First-principles data

* Si(111) surface with all other surface sites capped by H, reaction Ge2H6(g) → Ge2H5* + H* (dissociative adsorption) at two neighbouring top atoms (bare Si and bare Si), in-plane supercell area 1.15 nm²: HSE06-D3(BJ)//r²SCAN+rVV10 (remark: not checked against measurements) reactant adsorption energy (negative if bound) -0.54 eV, overall reaction energy, from the separated reactants to the product -2.95 eV
* α-cristobalite SiO2(101) surface with 4.9 single silanols/nm², etch step (*O)3Si(NH2) + H2O(g) → (*O)2Si(NH2)(OH) + *OH (H2O breaking the Si-O back bond), A_cell = 1.63 nm²: HSE06-D3(BJ)//r²SCAN+rVV10 with a CCSD(T) cluster correction (remark: not checked against measurements) E_ads of the reactant (negative if bound) -0.52 eV, energy of the product state with respect to the non-interacting reactants 0.60 eV